DFT results

## BaSr3CaO5 [Cm]
vdW-DF3-opt2 results
remark: doubtful: the cell and its end members may not have kept one structure
energy of mixing from Sr4CaO5 and Ba4CaO5 in the I4/m structure: 20.51 meV/atom